DFT-PBEsol predicts that a neutral Mn vacancy in Mn1 O4 Se1 in #63 (periodic cell with 36 atoms) (remark: not the ground state) has a total spin magnetic moment of the cell of 23 μB and a highest spin magnetic moment among all atomic sites of 3.829 μB.